Crystal & Symmetry & Case & Functional & Remark & Surface energy [J/m²] & measured \\
\hline
Pd & No. 225 & (111) surface, thickness t = 6.7 Å & RPBE & doubtful: it includes the strain energy of another functional's geometry & 1.1 & Pd (fcc, Fm-3m): mean surface energy = 2.1 J/m² \\